First-principles data

1. MnNbPt2 [P4/mmm]: HSE06 hybrid DFT polycrystalline shear wave velocity 2.529 km/s, θ$_{D}$^el 336.7 K
2. Ca$_{2}$CoPt$_{3}$ [R$\bar{3}$m]: HISS (remark: not the ground state) net magnetization 0.31 μB per atom
3. In$_{3}$GaP$_{3}$As [Amm2]: r2SCAN meta-GGA E$_{f}$ -0.39 eV per atom
4. Ca$_{2}$Zn$_{2}$OSe$_{2}$F$_{2}$ [I4/mmm]: DFT (PBEsol) C33 81.88 GPa, C44 29.63 GPa, Poisson's ratio (Hill) 0.317, speed of sound (longitudinal, polycrystalline) 4.916 km/s, polycrystalline shear wave velocity 2.544 km/s, θ$_{D}$^el 338.2 K
5. In$_{3}$Ga$_{2}$AlN$_{6}$ [Pmm2]: DFT (PBEsol) calculated minimum vertical band gap 0.513 eV
6. NaPbH [P2$_{1}$/m]: MS2 calculated band gap E$_{g}$ 0.00 eV
7. BaCuNiGa [R3m]: DFT (PBEsol) V/N 21.2 Å3/atom
8. YNi$_{2}$Al [P6$_{3}$/mmc]: MACE-MPA-0 (machine-learned potential) E$_{f}$ -0.58 eV per atom
9. WMo$_{5}$ [Cmmm]: SevenNet-l3i5 (machine-learned potential) frequency of the lowest Γ-point optical mode (negative values denote imaginary frequencies) 80.23 cm^-1
10. Zr$_{2}$V$_{2}$CN$_{3}$ [Cmmm]: r²SCAN+rVV10 E$_{f}$ -1.35 eV per atom
11. CdZn$_{3}$Se$_{3}$Te [P3m1], in the MgZn$_{3}$Se$_{3}$Te lattice: DD-RSH-CAM calculated band gap E$_{g}$ 1.89 eV
12. Sr$_{2}$AsCl [R$\bar{3}$m]: MACE-MPA-0 (machine-learned potential) V/N 32.2 Å3/atom